Task: estimate the PBE result for Au1 Li2 Sb1 (F4̄3m, cubic) (uniaxial [111] strain of +0.8%).
Answer: DOS within ~0.2 eV of EF 0.085 states/eV per atom

Task: estimate the PBEsol result for ZrW (Cmmm).
Answer: DOS within ~0.2 eV of EF 1.187 states/eV per atom, Fermi-surface average of vF 5.253 10⁵ m/s, isotropic shear modulus μ (Hill approximation) 49.09 GPa, VRH-averaged elastic modulus E 135.0 GPa, νH 0.375 and longitudinal wave speed cL in a polycrystal 4.396 km s⁻¹

Task: estimate the WC result for As1 Cu2 Ge1 P1 (P4mm, tetragonal).
Answer: DOS within ~0.2 eV of EF 0.357 states/eV per atom

Q: What does rSCAN give for molybdenum diphosphide (Cmc2₁, orthorhombic) (+1.5% shear deformation between [100] and [010])?
A: The DOS within ~0.2 eV of EF is 0.160 states/eV per atom, the ΔE vs. the undeformed cell is 1.318 meV per atom and the shear stress is 1.915 GPa.

Q: What does PBEsol give for C2 Ge2 Pb1 Si3 (Cm, monoclinic) ((001) plane strained biaxially by +0.5%)?
A: The DOS within ~0.2 eV of EF is 0.252 states/eV per atom, the ΔE vs. the undeformed cell is 0.449 meV per atom and the mean biaxial stress (tension positive) is 0.872 GPa.

Task: estimate the PBEsol result for Co1 Ge2 Pd1 Pt2 Si2 (I4mm, tetragonal) ((001) plane strained biaxially by +0.5%).
Answer: DOS within ~0.2 eV of EF 0.214 states/eV per atom, ΔE vs. the undeformed cell 0.568 meV per atom and mean biaxial stress (tension positive) 1.312 GPa

Q: What does optB88-vdW give for Mn2 O5 Sb2 (P3̄m1, trigonal) (under 4.5 GPa pressure) (remark: doubtful: the average over energy may be far from the value at the Fermi level itself, and can even change the other way)?
A: The DOS within ~0.2 eV of EF is 0.116 states/eV per atom and the spin polarisation in the vicinity of the Fermi level is 65.60 %.

Q: What does PBE give for Ca2LaIrO6 (R-3)?
A: The DOS within ~0.2 eV of EF is 0.398 states/eV per atom, the spin polarisation in the vicinity of the Fermi level is -91.42 % and the largest on-site spin moment is 1.140 μ_B.

Q: What does PBEsol give for C1 Hf1 N2 Nb2 (P3m1, trigonal) ((112̄0) plane strained biaxially by +2%)?
A: The DOS within ~0.2 eV of EF is 0.426 states/eV per atom, the ΔE vs. the undeformed cell is 14.66 meV per atom and the mean biaxial stress (tension positive) is 10.40 GPa.

Q: What does PBE give for L12 MnPt₃?
A: The DOS within ~0.2 eV of EF is 0.814 states/eV per atom, the Fermi-surface average of vF is 4.094 10⁵ m/s, the spin polarisation in the vicinity of the Fermi level is 22.61 % and the largest on-site spin moment is 3.791 μ_B.
Experiment gives it an ordered moment of 3.6 μB (for Mn).

Task: estimate the RPBE result for HfZrGa6 (I4mm).
Answer: DOS within ~0.2 eV of EF 0.225 states/eV per atom

Task: estimate the PBEsol result for Nb1 W1 (Cmmm, orthorhombic) (with the lattice vectors of TaNb).
Answer: DOS within ~0.2 eV of EF 0.723 states/eV per atom, Fermi-surface average of vF 6.611 10⁵ m/s, isotropic shear modulus μ (Hill approximation) 60.03 GPa, VRH-averaged elastic modulus E 162.7 GPa, νH 0.355 and longitudinal wave speed cL in a polycrystal 4.524 km s⁻¹

Q: What does PBEsol give for HfTaNb2C4 (P-6m2)?
A: The DOS within ~0.2 eV of EF is 0.314 states/eV per atom.

Task: estimate the PBE result for Mn2FeCo (Pmm2) (+1% uniaxial strain along [001]) (remark: doubtful).
Answer: DOS within ~0.2 eV of EF 1.167 states/eV per atom, Fermi-surface average of vF 2.690 10⁵ m/s, ΔE vs. the undeformed cell 1.411 meV per atom and σ (uniaxial, tension positive) 4.140 GPa

Q: What does WC give for Fe1 Mn1 W2 (P4/mmm, tetragonal) (with the lattice vectors of V₂MnFe)?
A: The DOS within ~0.2 eV of EF is 1.010 states/eV per atom, the spin polarisation in the vicinity of the Fermi level is 27.71 % and the largest on-site spin moment is 1.429 μ_B.

Q: What does PBE+D3(BJ) give for tantalum ditelluride (P6₃/mmc, hexagonal)?
A: The DOS within ~0.2 eV of EF is 0.926 states/eV per atom.